Simulation summary

Formula & Symmetry & Functional & Volume [Å³ per atom] \\
\hline
W4NbTa & C2/m & PBEsol & 16.2 \\
CaHfPb2O6 & P4mm & MACE-MPA-0 (machine-learned potential) & 15.0 \\